First-principles data

W4S7Se in No. 6, -1% uniaxial strain along [010] by GFN1-xTB (tight binding) -> harmonic mean of the directional hole effective masses 0.695 mₑ, strain energy Es 1.073 meV atom⁻¹, uniaxial stress (tension positive) -2.023 GPa
Au2O in Pn-3m by PBEsol -> calculated band gap 0.00 eV